Calculated properties

optB88-vdW//rev-vdW-DF2 predicts that the reaction acac* + H2O* → Hacac* + OH* on Ru(0001) (Hacac: acetylacetone (enol), acac: acetylacetonate) (remark: the same calculation in rev-vdW-DF2 missed its lab check) has a transition-state energy relative to the separately adsorbed reactants of 0.16 eV.